DFT results

According to Boltzmann equation in r2SCAN, LaCrTeO6 in P-31c (remark: without scattering by spins) has a lattice thermal conductivity anisotropy ratio κ_max/κ_min at room temperature (BTE, r2SCAN) of 1.38, a lattice thermal conductivity along the least conductive direction at room temperature (r2SCAN) of 6.16 W/m-K and a r2SCAN BTE lattice thermal conductivity at room temperature, averaged over x, y and z of 7.74 W/m-K.